Simulation summary

At the PBEsol level, the (010) surface of Cs2AgCl7 [I4/mmm] (11.3 Å film) shows an electron affinity of 6.01 eV. According to r²SCAN+rVV10, the (110) surface of BaSr2CrF8 [P-1] (3.5 Å film) has an electron affinity of 2.12 eV. At the r²SCAN+D3(BJ) level, a 2D slab of SbSeCl [P3m1, #156] (2 layers) (remark: doubtful) shows an electron affinity of 4.36 eV. At the LDA level, the Rb2AgBiCl6 (100) surface [I4/m, #87] (7.3 Å film) shows an electron affinity of 3.70 eV. At the LDA level, the 2H-GaP (11-20) surface (5.7 Å film) shows an electron affinity of 4.68 eV. Measurements on GaP (cubic, F-43m) find an electron affinity of 3.8 eV. According to HSE06+D3(BJ), a sheet of ZrSeHI [R3m] (1 layer) (remark: doubtful) has an electron affinity of 2.41 eV. According to r²SCAN, the MoGeO4 (110) surface [I41md, #109] (4.5 Å film) has an electron affinity of 4.64 eV. According to r²SCAN, the CdZrF6 (001) surface [Fm-3m, #225] (4.2 Å film) has an electron affinity of 4.28 eV. At the HISS level, the (100) surface of Ga3Al2P5 [C2] (17.2 Å film) shows an electron affinity of 3.29 eV. According to r²SCAN, the SrPdTe (11-20) surface [P-6m2, #187] (4.6 Å film) has an electron affinity of 2.66 eV. At the r²SCAN level, the SrCa2O3 (10-10) surface [P-3m1, #164] (6.0 Å film) shows an electron affinity of 1.10 eV. At the PBEsol level, the (010) surface of Ca2LaTaO6 [C2/m] (11.7 Å film) shows an electron affinity of 2.43 eV. At the HSE06@PBE level, a 2D slab of Sn4Se3S5 (remark: doubtful) shows an electron affinity of 4.99 eV. According to mBEEF, a (001) film of CaMgF4 (about 8 Å thick (on the ordered crystal's own axes), with Br for the outermost F) has an electron affinity of 2.39 eV. According to HSE06, the BaAs2P (001) surface [C2/m, #12] (9.0 Å film) has an electron affinity of 2.05 eV. At the PBEsol level, the (010) surface of MgSiPAs [Cc] (16.5 Å film) shows an electron affinity of 4.33 eV. According to sX-LDA, a (101)-oriented film of BaCaAsF (about 8 Å thick (on the ordered crystal's own axes)) has an electron affinity of 2.17 eV. According to HISS, the (101) surface of scheelite-type ScVO4 [I41/a] (4.4 Å film) has an electron affinity of 3.39 eV. At the vdW-DF3-opt2 level, the Ba2HgAsBi (100) surface [Cmc21, #36] (9.5 Å film) shows an electron affinity of 3.38 eV. At the vdW-DF2 level, the Sr2PtH6 (110) surface [Cmce, #64] (7.7 Å film) shows an electron affinity of 2.29 eV. According to TASK, the SrPdF6 (11-20) surface [R-3m, #166] (14.5 Å film) has an electron affinity of 6.47 eV. At the HISS level, the SrSn2Te3 (010) surface [C2/m, #12] (20.5 Å film) shows an electron affinity of 4.77 eV. According to HSE06, the Cs2PdHgCl6 (100) surface [I4/mmm, #139] (11.1 Å film) has an electron affinity of 4.32 eV. At the PBEsol level, a (11-20)-oriented film of LiBr (about 8 Å thick, with Cl for the outermost Br) shows an electron affinity of 1.93 eV. At the PBEsol level, the (001) surface of Ca2BiF [P4/nmm] (8.8 Å film) shows an electron affinity of 2.55 eV. At the LDA level, the GaInAs2 (110) surface [Pmc21, #26] (10.7 Å film) shows an electron affinity of 4.45 eV. At the r²SCAN+SOC level, the PbSnS2 (010) surface [C2/m, #12] (8.2 Å film) (remark: doubtful: the cells may differ in a second way, such as a distortion that only some of them made, so their differences needn't come from the stated change) shows an electron affinity of 3.63 eV. According to PBEsol, the Ag2CdSiSeTe3 (010) surface [Cm, #8] (8.8 Å film) has an electron affinity of 4.32 eV. At the PBEsol level, the Pb2HfRuO6 (100) surface [I4/m, #87] (5.6 Å film) shows an electron affinity of 4.40 eV. At the PBEsol level, the MgSe2 (001) surface [C2/m, #12] (9.7 Å film) shows an electron affinity of 4.42 eV. According to HSE06, the (10-10) surface of BaCuO2 [P3121] (6.5 Å film) has an electron affinity of 1.91 eV. At the PBEsol level, the (11-20) surface of GaAl3N3As [P3m1] (8.2 Å film) shows an electron affinity of 4.08 eV.